Al3NP2 (space group P3m1), (11-20) surface, 3.6 Å film by PBEsol => E_vac − E_VBM 5.70 eV
InTe, sheet by r2SCAN => E_vac − E_VBM 5.67 eV